DFT results

At the DFT-HSE06 level, a hafnium–zirconium defect pair (HfAl–ZrAl) in wurtzite aluminum nitride in No. 186 (charge 0, spin 1, about Cs symmetry, nucleus: Al with 4 N at 1.87 to 1.92 Å, 4.67 Å from the atom with the most spin) (remark: the ground state is unsure; the isotropic part lacks core polarization) shows an aluminum-27 A-tensor principal value closest to zero of 8.34 MHz, an aluminum-27 A-tensor principal value ranked second by magnitude of 8.36 MHz and a largest-magnitude principal component of A(²⁷Al) of 9.77 MHz.